{"compound": "C15H16F3NO4", "space_group": "P-1", "method": "HSE06", "calculated minimum vertical gap between the valence and conduction bands [eV]": 3.45, "calculated SOC-corrected band gap [eV]": 3.43}
{"compound": "Na2LiAlH6", "space_group": "Fm-3m", "method": "GW (G₀W₀@r²SCAN)", "calculated minimum vertical gap between the valence and conduction bands [eV]": 5.52, "QP weight at the VBM": 0.80, "quasiparticle weight at the conduction band minimum": 0.82}